{"compound": "amorphous Al2SiO5", "system": "reaction Si-O + H2 → Si-H + H-O of one molecule with one Si-O bond, at one 1.57 Å bond picked for a low transition state, with the attacked Si bonded to 4 O, and the leaving O to 1 Si and 1 Al at an angle of 147° to the bond", "method": "r2SCAN+rVV10", "remark": "a learned potential made the glass", "zero-point correction to the energy of the molecule beside the bond before it reacts (relative to the free gas and the empty glass) [eV]": 0.13}
{"compound": "the aqueous cleavage of the Si-C bond of Si(OH)2F-CH3 (a cluster model of a low-k organosilicate) by water (helped by ethylenediamine)", "system": "3 further explicit waters, etchant at 1 mol/L, associative path", "method": "ωB97M-V/C-PCM//B3LYP-D4", "remark": "this method missed its lab check; the change with temperature is unreliable", "log10 of the Eyring rate per bond in s⁻¹ (80 °C, 1 mol/L of etchant)": -8.0}
{"compound": "amorphous InZnO_x (In/Zn = 2/1)", "system": "O atom (neighbours In at 2.17 Å (which has 5 O), In at 2.18 Å (4 O), In at 2.26 Å (6 O), In at 2.30 Å (6 O); 3.77 Å from the defect) at an O vacancy (charge 0; the missing O was bonded to 2 In and 1 Zn; nearest metals In at 1.5 Å, In at 1.9 Å, Zn at 2.1 Å, Zn at 3.6 Å and In at 3.6 Å)", "method": "HSE06 ΔSCF on r2SCAN geometries", "remark": "not checked against measurements; a learned potential made the glass; includes a lasting rearrangement of the glass", "core-level O 1s binding-energy shift (relative to its element's mean in the defect-free film) [eV]": -0.27}
{"compound": "β-Si3N4(0001) with surface densities of 6.0 nm⁻² for NH2 and 6.0 nm⁻² for NH", "system": "band of the rock of NH2 bonded to Si (one mode per cell) at the reacting site after the step N-HfCl2(NH2)* + NH3 → N-HfCl(NH2)2* + HCl (earlier: HfCl4 binds at N-H and loses Cl as HCl, then NH3 replaces the grafted group's Cl with NH2, releasing HCl), 1.5 nm² surface cell", "method": "r2SCAN+rVV10", "remark": "such values missed their lab check in r2SCAN+rVV10; the product may have lower forms; less sure, as it couples to atoms that were held", "harmonic wavenumber [cm-1]": 914, "harmonic wavenumber with D in place of H [cm-1]": 713}
{"compound": "reaction tmm* → CH2C(CH)CH2* + H* on Al-terminated Ni2Al3(10-11)", "system": "tmm: trimethylenemethane", "method": "rev-vdW-DF2", "remark": "not checked against measurements", "reaction energy (each species adsorbed separately) [eV]": 0.32}
{"compound": "clean anatase TiO2(101)", "system": "F atom (bonded to C, and to Ti of the surface) of intact adsorbed octafluorocyclobutane, adsorption density 0.86 nm⁻²", "method": "HSE06 ΔSCF on r2SCAN+rVV10 geometries", "remark": "not checked against measurements", "core-level F 1s binding-energy shift (relative to F bonded to C in gaseous C4F8) [eV]": -0.65}
{"compound": "bixbyite In2O3", "system": "N-for-O substitution adjacent to a Zn-for-In substitution, ground-state configuration in each charge state", "method": "DD-r2SCAN", "remark": "the supercell may bias an open shell's anisotropy; not checked against measurements", "lowest principal value of the elastic dipole (positive if it expands the crystal) (charge +2, Fermi level at the valence band top) [eV]": 1.1, "middle principal value of the elastic dipole (positive if it expands the crystal) (charge +2, Fermi level at the valence band top) [eV]": 5.9, "highest principal value of the elastic dipole (positive if it expands the crystal) (charge +2, Fermi level at the valence band top) [eV]": 8.8}
{"compound": "amorphous phase of In-Ga-Zn-O with 1:4:1 cation stoichiometry", "system": "O atom (bonded to 1 In and 2 Ga at 1.87 to 2.12 Å), no defects, quench #6", "method": "LAK on r2SCAN geometries", "remark": "such values missed their lab check; a learned potential made the glass", "quadrupole coupling C_Q of ¹⁷O [MHz]": 4.45}